1. Sr2CoO3Cl [P4/nmm], spins alternating (100) planes: r2SCAN (remark: doubtful: the run may have ended in a false, metastable or unconverged electronic or spin state) magnetic moment 0.00 μB per atom
2. InAl3P2Sb2 [Cmm2]: SG4 bulk modulus K 65 GPa
3. hexagonal Ba2PtCoSb2 [P-6m2]: HSEsol calculated energy band gap 0.00 eV
4. orthorhombic V3ReS6Se2 [Imm2]: HSEsol maximum spin magnetic moment on a single atom 1.154 Bohr magnetons
5. Bi2YS4Cl [C2/m]: PBEsol polycrystalline shear wave velocity 2.228 km s⁻¹, Debye temperature from elastic wave velocities 257.7 K
6. GdMnSi [P4/nmm], +1% biaxial strain in the (100) plane: PET-OMat-S (machine-learned potential) cell volume per atom 18.7 A^3/atom
7. tetragonal FeIn2S4 [I-4], (110) in-plane biaxial strain of -0.5%: r2SCAN cell volume per atom 24.3 A^3/atom
8. rhombohedral Mg2ScVO6 [R3]: PBEsol lowest zone-center optical phonon frequency (negative if imaginary) 211.7 cm-1, mean electronic dielectric constant ε_∞ 5.172, static refractive index n(0) averaged over directions 2.274, n_e − n_o -0.194
9. Cu2GeSe2Te [Imm2]: PET-OMat-S (machine-learned potential) G_H 23.43 GPa, Hill-averaged Young's modulus 61.69 GPa, Hill-averaged Poisson ratio 0.317, polycrystalline longitudinal sound velocity 3.941 km s⁻¹, polycrystalline shear wave velocity 2.041 km s⁻¹, Debye temperature from elastic wave velocities 236.2 K
10. orthorhombic ordered Mg0.5Hg0.5Te [Pmn2_1], +1.5% [010] uniaxial strain: PBEsol+D3 directionally averaged hole effective mass (harmonic mean) 0.189 mₑ
11. tetragonal B4NPAs2 [P-4m2]: PBEsol (remark: doubtful: the gap is so narrow that the bands may be inverted) average electron effective mass 0.29 mₑ
12. AgCd [Pm-3m], +2.25% biaxial strain in the (001) plane: r2SCAN mean density of states in a window of roughly ±0.2 eV centred on E_F 0.247 states/eV per atom, average Fermi velocity 15.73 10⁵ m/s, average in-plane stress (tensile positive) -0.127 GPa
13. hexagonal TlIrS2 [P6_3/mmc]: PBEsol mean density of states in a window of roughly ±0.2 eV centred on E_F 0.228 states/eV per atom, G_H 24.99 GPa, Hill-averaged Young's modulus 67.46 GPa, C11 148.6 GPa, C12 69.42 GPa, C13 59.41 GPa
14. cubic AuCuGaAl [F-43m], same cell size and shape as NiCuGaAl: HSE06 mean density of states in a window of roughly ±0.2 eV centred on E_F 0.242 states/eV per atom, average Fermi velocity 8.160 10⁵ m/s
15. Ca2PtAu [Amm2], +2.4% uniaxial strain along [100], other dimensions held: r²SCAN+SOC mean density of states in a window of roughly ±0.2 eV centred on E_F 0.353 states/eV per atom, average Fermi velocity 6.655 10⁵ m/s, energy relative to the unstrained structure 3.736 meV per atom, uniaxial normal stress (compression negative) 2.131 GPa
16. trigonal NaInMoF6 [P312]: PBEsol+SOC maximum spin magnetic moment on a single atom 1.685 Bohr magnetons, highest atom-resolved orbital moment m_L in absolute value 0.267 Bohr magnetons
17. orthorhombic LaAuSbBi [Pmm2], -2% [001] uniaxial strain: r2SCAN longest Bi–neighbour distance in the first coordination sphere 3.485 Å, average transverse strain 0.787 %
18. trigonal ordered Fr2KI0.5Cl2.5 [P-3m1], 6 GPa: PET-MAD-S 1.6+D3(BJ) (machine-learned potential) (remark: doubtful: it relaxed to a cell whose proportions differ from the given one's by over 8%) cell volume per atom 32.2 A^3/atom
19. NaN3 [R-3m]: LDA calculated E_g^dir 4.326 eV
20. orthorhombic Al4NP2Sb [Amm2]: PET-OMat-S (machine-learned potential) bulk modulus K 70 GPa
21. 2H-LiTaS2 [P63/mmc], -1.5% uniaxial strain along [1-100]: PBEsol (remark: doubtful) average electron effective mass 0.45 mₑ
22. AuAg2Sn2 [Pmma], on the lattice of AuCo2Sn2: TM mean density of states in a window of roughly ±0.2 eV centred on E_F 0.323 states/eV per atom
23. 4H-SnS2: LDA absorption edge at α = 10 μm⁻¹ 2.422 eV, spectral reflectance at 589 nm 30.06 %, index of refraction at 589 nm 3.393, extinction coefficient k at 589 nm 0.328, index of refraction at 193 nm 2.324, extinction coefficient k at 193 nm 2.573; vs experiment: SnS2 (P-3m1): refractive index 2.85 (in the basal plane)
24. rhombohedral CaCoPd2Ga4 [R-3m]: r2SCAN (remark: doubtful: it includes the strain energy of another functional's geometry) heat of formation -0.50 eV atom⁻¹